Simulation summary

## V7W6 in R-3m, (10-11) surface, 4.2 Å film
DFT-HSE06 results
calculated band gap E_g: 0.00 eV

## Sn3Ni5 in Cmmm
DFT-PBEsol results
calculated band gap E_g: 0.00 eV

## WAl in P4/nmm, (101) surface, 11.3 Å film
rev-vdW-DF2 results
calculated band gap E_g: 0.00 eV

## InNi2Zr2Sb in I-42d
r2SCAN+rVV10 results
calculated band gap E_g: 0.60 eV

## Zn2BeSSe2(100) in Imm2, slab thickness = 7.6 Å
HLE17 results
calculated band gap E_g: 3.22 eV

## ScGe in P21/m
DFT-HSE06 results
calculated band gap E_g: 0.00 eV

## SrMg2Rh2 in P4/mbm
DFT-HSE06 results
calculated band gap E_g: 0.00 eV

## Al2NiTi, (001)-oriented slab, slab thickness of about 12 Å, surface indexed in the ordered cell
DFT-PBEsol results
calculated band gap E_g: 0.00 eV

## NiRbBr3(10-10) in P63/mmc, slab thickness = 18.8 Å
DFT-HSE06 results
remark: not the ground state
calculated band gap E_g: 3.36 eV

## Pb5Co11 in Pm-3m
DFT-HSE06 results
calculated band gap E_g: 0.00 eV

## AlAg2BO4(100) in I-4, slab thickness = 4.8 Å
HSE12s results
calculated band gap E_g: 3.35 eV

## Ag6Al in C2/m, (001) surface, 6.3 Å film
r2SCAN+D3(BJ)-ATM results
calculated band gap E_g: 0.00 eV

## NiBa2H4 in I4/mmm
vdW-DF3-opt2 results
calculated band gap E_g: 0.77 eV

## CaMg2Cu2, (010) film, about 9 Å thick (on the ordered crystal's own axes), with Hg for the outermost Mg
DFT-HSE06 results
calculated band gap E_g: 0.00 eV

## Cs2TeCl4Br2 in I4/mmm
N12-SX results
calculated band gap E_g: 3.11 eV

## Au4Al3 in I4/mmm
DFT-PBEsol results
calculated band gap E_g: 0.00 eV